First-principles data

formula & space group & theory & result \\
\hline
Pd2PbBi & Cm, monoclinic & r2SCAN & resistivity times mean free path along worst axis 27.0 ×10⁻¹⁶ Ω m² \\
RhAu3Zn4 & P4/mmm & r2SCAN & mean interband ε2 from 800 to 2500 nm 44 \\